At the r2SCAN level, ordered SrHf0.5Ti0.5O3 (space group Pmm2) (biaxially strained by +1.5% in the (001) plane) shows a unit-cell parameter a of 4.086 Å, a lattice parameter b of 8.090 Å, a unit-cell parameter c of 4.020 Å, a crystallographic density Dx of 6.217 g/cm³, an average nearest-neighbor distance of 2.116 Å and a minimum first-shell coordination distance d_min of Sr of 2.727 Å.
At the PBEsol level, ScMn6Sn4Ge2 (space group P6/mmm) shows a DOS within ~0.4 eV of EF of 0.577 states/eV per atom, an electron spin polarization in an energy window around EF of -9.77 % and a maximum atom-resolved spin moment of 2.163 μB.